First-principles data

Q: What does HSE06 give for monoclinic bismuth tetratitanate (#12) ((001)-plane biaxial strain: -1%)?
A: The calculated smallest direct gap is 4.074 eV, the strain energy is 2.216 meV/atom and the direction-averaged in-plane stress σip (positive for tension) is -2.930 GPa.

Task: estimate the r2SCAN+rVV10 result for moganite (silicon(IV) oxide) ((100)-plane biaxial strain: +3%).
Answer: strain energy 4.410 meV/atom and direction-averaged in-plane stress σip (positive for tension) 1.841 GPa